First-principles data

Task: estimate the HSE result for a (010)-oriented surface of As1 K1 Li2 [Pmmn] (9.9 Å slab).
Answer: calculated min. direct gap 1.466 eV

Task: estimate the r2SCAN+D4 result for a two-dimensional crystal of I6 Li2 Se1 [R-3] (2 monolayers).
Answer: ionization potential (IP) 6.59 eV

Task: estimate the r²SCAN result for a Rb(Ba) center (12-fold site) in Ba3 Nb2 O9 Sr1 [P-3m1] (on 1 of 9 sublattice sites).
Answer: substitution energy 4.82 eV

Q: What does mBEEF give for a two-dimensional crystal of Nb3 Re1 Se8 [Cm] (2 monolayers) (remark: doubtful: a missing or small moment may come from starting with too little spin, or none)?
A: The workfunction is 5.65 eV.

Q: What does r²SCAN give for Be8 O7 P1 [Cc] (intermediate pair)?
A: The total magnetic moment per cell is 2 μ_B and the maximum local spin moment is 0.324 μ_B.

Task: estimate the SevenNet-l3i5 (machine-learned potential) result for Au4 Sc5 Zr1 [P4/mmm].
Answer: cell volume per atom 20.8 Å^3/atom

Q: What does r²SCAN give for a (100)-oriented surface of Pd2 Zn5 [P4/mbm] (4.4 Å slab)?
A: The mean nearest-neighbour distance is 2.485 angstrom, the height difference between the highest and lowest nuclei in the film is 4.100 angstrom and the shortest interatomic distance d_min is 2.471 angstrom.

Task: estimate the r²SCAN result for a Nb(Zr) center (next to 3 Ir and 4 P) in Ir1 P1 Zr2 [P-1] (on 1 of 16 sublattice sites).
Answer: DOS within ~0.4 eV of E_F 0.611 states/eV per atom

Q: What does WC give for Au1 Mn1 Zr6 [Cmmm]?
A: The DOS within ~0.4 eV of E_F is 1.082 states/eV per atom.

Task: estimate the HSE result for a neutral Zr(Ti) center in ordered Zr0.6Ti0.4N [I4/mmm] (periodic cell with 50 atoms).
Answer: DOS within ~0.4 eV of E_F 0.331 states/eV per atom

Task: estimate the HSE result for a (100)-oriented surface of Ga5 Mn2 Ti1 [I4/mmm] (9.5 Å slab).
Answer: total magnetic moment per atom 0.92 μ_B/atom

Task: estimate the HSE03 result for a (101)-oriented surface of Cu4 Pd5 [I4/mmm] (10.1 Å slab).
Answer: calculated E_g 0.00 eV

Q: What does r²SCAN give for a (100)-oriented surface of Cu1 Ge2 Pt1 Sr1 [I-4m2] (8.6 Å slab)?
A: The DOS within ~0.2 eV of E_F is 0.417 states/eV per atom.

Task: estimate the HSE result for a (001)-oriented surface of orthorhombic CsAgCl2 (5.5 Å slab).
Answer: electron affinity (EA) 2.17 eV

Q: What does TM give for Y2Zr2O7 [C2/m]?
A: The calculated E_g is 4.25 eV.

Task: estimate the r²SCAN result for the (11-20) surface of Bi2AsSe [R-3m] (10.2 Å film).
Answer: mean nearest-neighbour distance 2.858 angstrom, height difference between the highest and lowest nuclei in the film 8.781 angstrom and shortest interatomic distance d_min 2.772 angstrom

Q: What does HSE12 give for a (11-20)-oriented surface of Co2 Ni7 [P-31m] (8.5 Å slab) (remark: doubtful: the run may have ended in a false, metastable or unconverged electronic or spin state)?
A: The workfunction is 4.04 eV.

Task: estimate the HISS result for a two-dimensional crystal of Mo1 S1 Se1.
Answer: calculated width of the largest electronic gap close to E_F 2.093 eV and calculated E_LUMO − E_HOMO 2.093 eV

Task: estimate the GGA-PBEsol result for a neutral Co-on-V antisite in MgVCo2 [P4/mmm] (32-atom cell, from the pure elements).
Answer: E_f 0.91 eV

Q: What does rev-vdW-DF2 give for a Na(Ta) center (site 3 of 3) in 4H(a)-TaSe2 (on 1 of 12 sublattice sites)?
A: The DOS within ~0.4 eV of E_F is 0.573 states/eV per atom.

Task: estimate the GGA-PBEsol result for Mg12 S10 Se1 Te1 [C2].
Answer: largest normal-mode wavenumber at the simulation cell's Brillouin-zone center 366.5 cm^-1 and Mg6S5Se–Mg6S5Te mixing energy (C222 endmembers as reference) 0.870 meV/atom

Task: estimate the PET-MAD-S 1.6 (machine-learned potential) result for a neutral V(Ga) center (9-fold site) in Ga4 Pd6 Y1 [P-6m2] (33-atom supercell, referenced to the pure elements).
Answer: E_f 2.32 eV

Task: estimate the mBEEF result for Mg4 Pt5 Y1 [P4/mmm] (remark: doubtful: it includes the strain energy of another functional's geometry).
Answer: formation energy from the elements -0.98 eV/atom

Task: estimate the HSE result for a neutral H(i) center in O6 Sc2 Sr1 Ti1 [Pmn21] (periodic cell with 40 atoms).
Answer: maximum change in position of a host atom 0.223 angstrom

Task: estimate the SevenNet-l3i5 (machine-learned potential) result for the (001) surface of TiVSi4 [C2/m] (7.1 Å film).
Answer: E_surf 1.73 J/m^2

Task: estimate the SevenNet-l3i5 (machine-learned potential) result for Ir2 N1 P3 [P21] (remark: doubtful: it relaxed to a cell whose proportions differ from the given one's by over 8%).
Answer: bulk modulus B_0 158 GPa

Task: estimate the DD-PBE0 result for a neutral V(F) center in F2 O6 P2 Te1 [P-3] (periodic cell with 33 atoms).
Answer: calculated width of the largest electronic gap close to E_F 3.761 eV, calculated E_LUMO − E_HOMO 3.761 eV, total magnetic moment per cell 1 μ_B and maximum local spin moment 0.287 μ_B

Q: What does LDA give for In3 Sr4 Zn1 [P4/mmm] (remark: doubtful: it includes the strain energy of another functional's geometry)?
A: The formation energy from the elements is -0.41 eV/atom.

Task: estimate the HSE result for a Sb(Bi) center in Bi1 Cu1 Pd6 [P4/mmm] (on 1 of 4 sublattice sites) (remark: doubtful: it includes the strain energy of another functional's geometry).
Answer: substitution energy -0.59 eV

Q: What does GGA-PBEsol give for a neutral Pt(i) center in Hf1 Pt1 Si1 [P21/m] (periodic cell with 36 atoms)?
A: The DOS within ~0.4 eV of E_F is 0.344 states/eV per atom.

Q: What does r²SCAN give for a Ga(Zn) center in Ir1 Nb1 Zn1 [P-62m] (on 1 of 9 sublattice sites)?
A: The DOS within ~0.4 eV of E_F is 0.641 states/eV per atom.

Q: What does r2SCAN+D3(BJ)-ATM give for La substituting for Ca in Ca2NI [P63/mmc] (1 in 16)?
A: The substitution energy is 0.45 eV.